With r2SCAN, we obtain for Ca2O5Sb2 (space group Pnma) a 5s orbital population per Sb atom (occupied states) of 1.4, a band center ε_5s − E_VBM of occupied Sb states of -6.70 eV, a 5p orbital population per Sb atom (occupied states) of 1.7, a band center ε_5p − E_VBM of occupied Sb states of -3.95 eV, a 2p orbital population per O atom (occupied states) of 5.2 and a band center ε_2p − E_VBM of occupied O states of -3.07 eV. Calculations on La6Rh3Te (space group P21/m) with r2SCAN yield a 5s orbital population per Te atom (occupied states) of 1.7, a DOS-weighted average of E − EF over occupied Te 5s states of -11.92 eV, a 5p orbital population per Te atom (occupied states) of 4.5 and a DOS-weighted average of E − EF over occupied Te 5p states of -3.67 eV.